Simulation summary

crystal  space group  functional  result  experimental value
monoclinic calcium copper selenite  C2/c  r2SCAN+U  mass per unit volume 4.19 g cm⁻³; energy relative to competing phases 4 meV atom⁻¹  -
Ra8Bi10O27  R-3  DFT (r2SCAN)  mass per unit volume 9.34 g cm⁻³; energy relative to competing phases 71 meV atom⁻¹; energy of cohesion 4.27 eV/atom; DOS(EF) 0.10 per eV per atom  -
cubic Zn4Te3S  P-43m  DFT (r2SCAN)  mass per unit volume 5.37 g cm⁻³; energy relative to competing phases 46 meV atom⁻¹; energy of cohesion 2.58 eV/atom  -
tetragonal Sn2CuCoSc2  P-4m2  DFT (r2SCAN)  mass per unit volume 6.24 g cm⁻³; energy relative to competing phases 43 meV atom⁻¹; energy of cohesion 4.36 eV/atom; DOS(EF) 0.19 per eV per atom  -
tetragonal Tl2Mg4Sr  P42/mnm  DFT (r2SCAN)  mass per unit volume 5.36 g cm⁻³; energy relative to competing phases -4 meV atom⁻¹; energy of cohesion 2.05 eV/atom; DOS(EF) 0.50 per eV per atom  -
orthorhombic SnCuZr  Pnma  DFT (r2SCAN)  mass per unit volume 8.12 g cm⁻³; energy relative to competing phases -28 meV atom⁻¹; energy of cohesion 4.71 eV/atom; DOS(EF) 0.38 per eV per atom  -
monoclinic Zn2TeO5  C2/c  DFT (r2SCAN)  mass per unit volume 6.29 g cm⁻³; energy relative to competing phases 20 meV atom⁻¹; energy of cohesion 3.80 eV/atom  -
monoclinic La5N4Cl  C2/m  vdW-DF3-opt2  mass per unit volume 6.70 g cm⁻³; energy relative to competing phases 20 meV atom⁻¹; DOS(EF) 0.30 per eV per atom  -
orthorhombic La4O4Se3  Amm2  DFT (r2SCAN)  mass per unit volume 6.10 g cm⁻³; energy relative to competing phases -37 meV atom⁻¹; energy of cohesion 6.28 eV/atom  density = 6.18 g/cm³ (X-ray density)
Nb3Co2Si  Fd-3m  DFT (r2SCAN)  mass per unit volume 8.16 g cm⁻³; energy relative to competing phases 64 meV atom⁻¹; energy of cohesion 5.91 eV/atom; DOS(EF) 0.75 per eV per atom  -
tetragonal Ni2Fe3  P4/mmm  DFT (r2SCAN)  mass per unit volume 8.36 g cm⁻³; energy relative to competing phases 18 meV atom⁻¹; energy of cohesion 4.73 eV/atom; DOS(EF) 0.67 per eV per atom  -
monoclinic scandium pyrogermanate  P21/c  DFT (r2SCAN)  mass per unit volume 4.22 g cm⁻³; energy relative to competing phases 79 meV atom⁻¹; energy of cohesion 5.94 eV/atom  -